Calculations on V at the (101̄2)[12̄10] symmetric tilt grain boundary of hcp Ru (solute on the Ru site 2.9 Å away from the interface plane, boundary area of 0.69 nm² per solute atom) with DFT (r2SCAN) (remark: this method missed its lab check) yield a segregation energy from a substitutional site in bulk Ru (negative if bound) of -0.15 eV.